When an ordered monolayer of the carboxylic acid C12H24O2 (R-COOH → RCOO* + ½ H2, R = undecyl) on (111) face of bare copper (1-molecule cell, 4.55 molecules/nm²) is calculated with r²SCAN+rVV10 on rev-vdW-DF2 geometries (remark: not checked against measurements), the average reaction energy per adsorbate (uncoated surface and gas as reference, negative = favourable) is -1.67 eV and the φ (uncoated substrate) is 4.94 eV.